DFT results

SCAN predicts that a 2D slab of ordered GaTe0.5Se0.5 in R3m (3-layer) (remark: doubtful) has a CBM depth below vacuum of 3.77 eV.